{"compound": "NbNi2Pd", "space_group": "#11", "method": "r²SCAN", "V/N [Å³ per atom]": 13.2}
{"compound": "LiScZr15O31", "space_group": "#1", "method": "r²SCAN", "V/N [Å³ per atom]": 11.8}
{"compound": "Sr23HgSi8O40", "space_group": "P2", "method": "r²SCAN", "V/N [Å³ per atom]": 14.5}
{"compound": "Li2FeAlO4", "space_group": "#7", "method": "r2SCAN+U", "V/N [Å³ per atom]": 10.6}